Crystal & Space group & Method & Remark & Mean atomic volume [Å^3/atom] \\
\hline
ErNi3Si2 & P6/mmm & HSE & doubtful: the cells may be in different spin or electronic states, so their differences needn't come from the stated change & 13.8 \\
Sn4PbSe5S & C2/m & PET-MAD-S 1.6 (machine-learned potential) & - & 27.7 \\
Au3CuIn & P21/c & PET-OMat-S (machine-learned potential) & - & 17.7 \\
Cs2PdH2 & I4/mmm & GGA-PBEsol & - & 25.5 \\
ordered Ta0.75Nb0.25Zn & I4mm & HSE03 & - & 17.0 \\
Mo3W5Cr & Imm2 & GGA-PBEsol & - & 15.1 \\
Pb4CdS5 & Immm & GGA-PBEsol & - & 24.5 \\
InSbS3 & Cm & rVV10 & - & 24.4 \\
La3AlO & Pm-3m & MS0 & - & 25.2 \\
ordered ZnS0.25Te0.125Se0.625 & Pm & Stillinger-Weber (force field) & - & 22.9 \\
Ca3Bi3As2PS3 & Cm & MACE-MPA-0 (machine-learned potential) & - & 26.0 \\
In8GaSn6 & R-3 & PET-OMAD-S (machine-learned potential) & - & 25.8 \\
ordered AlP0.5As0.5 & P4/mmm & vdW-DF3-opt2 & - & 17.4 \\
ordered PuSe0.5S0.5 & P4/mmm & MACE-MPA-0 (machine-learned potential) & - & 23.7 \\
Ti3Ir2NiGa2Si & Amm2 & r2SCAN+rVV10 & - & 14.2 \\
ordered BaMg2Te2.5S0.5 & C2 & HSE & - & 31.4 \\